Calculated properties

| compound | case | theory | min. N-Al bond distance [angstrom] | longest N–Al bond length [angstrom] | length of the N-C bond to the adsorbed species [angstrom] |
|---|---|---|---|---|---|
| clean AlN(101̄0) surface | surface N atom (bonded to 3 Al, and to C of the adsorbate; level with the adsorbate-free surface's top heavy atom) beside intact adsorbed C2H4, adsorbate coverage of 1.08 per nm² | r2SCAN+rVV10 | 1.86 | 1.94 | 1.52 |